Computed values

Mo1 O12 Re1 W2 [P4mm, #99] | PBEsol | density of states within about 0.4 eV of the Fermi level 0.131 states/eV per atom
Mo1 Si6 W2 [C222, #21], (001) facet, 13.2-Å-thick slab | PBEsol | surface energy 2.26 J/m²